Computed values

| compound | system | theory | remark | surface energy [J/m²] |
|---|---|---|---|---|
| the (101) surface of polar orthorhombic (Pca21) ZrO2 | polar axis c, with water at a chemical potential of -1.5 eV from a free molecule's energy at 0 K, lowest termination found, mean of both sides, with H⁺ taken off on the polarization's positive face and H⁺ added on its negative one | r2SCAN+rVV10 | this method missed its lab check | 1.63 |